Computed values

We ran GGA-PBEsol on ordered Ba1.5Ca0.5Pt3Cu (space group R3m, No. 160) and found that its volume per atom is 19.5 Å³ per atom.